Computed values

We ran r2SCAN+rVV10 with HSE06 band edges on MgF₂(101) grown on CaAl₄O₇(100) and found that its VBO (MgF₂ − CaAl₄O₇) is -2.35 eV and its CBO (MgF₂ − CaAl₄O₇) is 1.40 eV. When cubic La₂O₃(110) grown on AlInP₂(112) [zincblende (110)] is calculated with r2SCAN+rVV10 with HSE06 band edges, the VBO (La₂O₃ − AlInP₂) is -2.24 eV and the CBO (La₂O₃ − AlInP₂) is 0.486 eV. When XeF₂(101) grown on Ga₂AsP(100) [zincblende (110)] is calculated with r2SCAN+rVV10 with HSE06 band edges, the VBO (XeF₂ − Ga₂AsP) is -2.49 eV and the CBO (XeF₂ − Ga₂AsP) is -0.369 eV. When CuScS₂(112̄0) grown on BaZnO₂(101̄0) is calculated with r2SCAN+rVV10 with HSE06 band edges, the VBO (CuScS₂ − BaZnO₂) is 1.66 eV and the CBO (CuScS₂ − BaZnO₂) is -0.475 eV. We ran r2SCAN+rVV10 with HSE06 band edges on orthorhombic CaSnO₃(010) grown on Ca₂GeO₄(010) and found that its VBO (CaSnO₃ − Ca₂GeO₄) is -0.0673 eV and its CBO (CaSnO₃ − Ca₂GeO₄) is -1.31 eV. When C2/m BaBiO3(111) on P42/mnm MgH2(100) is calculated with r2SCAN+rVV10 with HSE06 band edges, the VBO (BaBiO₃ − MgH₂) is 1.66 eV and the CBO (BaBiO₃ − MgH₂) is -2.63 eV. When MoO₃(100) grown on AlNbO₄(001) is calculated with r2SCAN+rVV10 with HSE06 band edges, the VBO (MoO₃ − AlNbO₄) is -1.64 eV and the CBO (MoO₃ − AlNbO₄) is -3.55 eV. When Fm-3m CaF2(110) on R-3 MgTiO3(01-12) is calculated with r2SCAN+rVV10 with HSE06 band edges, the VBO (CaF₂ − MgTiO₃) is -2.30 eV and the CBO (CaF₂ − MgTiO₃) is 1.93 eV. When Nd₂O₃(0001) grown on YOF(0001) is calculated with r2SCAN+rVV10 with HSE06 band edges (remark: 4f levels left out), the VBO (Nd₂O₃ − YOF) is -0.272 eV and the CBO (Nd₂O₃ − YOF) is -1.66 eV. When MgS(100) grown on Ca₂ZnN₂(001) is calculated with r2SCAN+rVV10 with HSE06 band edges, the VBO (MgS − Ca₂ZnN₂) is -0.223 eV and the CBO (MgS − Ca₂ZnN₂) is 2.01 eV. We ran r2SCAN+rVV10 with HSE06 band edges on LiBr(100) grown on Na₃AgO₂(001) and found that its VBO (LiBr − Na₃AgO₂) is -1.77 eV and its CBO (LiBr − Na₃AgO₂) is 2.07 eV. We ran r2SCAN+rVV10 with HSE06 band edges on NaCl(100) grown on LaCuO₂(011̄2) and found that its VBO (NaCl − LaCuO₂) is -2.03 eV and its CBO (NaCl − LaCuO₂) is 0.836 eV.